At the r2SCAN level, a chlorine-for-sulfur substitution (Cl_S) (next to 3 Mo) in titanium molybdenum sulfide (TiMoS4) (P-6m2) (1 out of 16) shows a density of states N(E) averaged over approximately EF ± 0.4 eV of 0.230 states/eV per atom.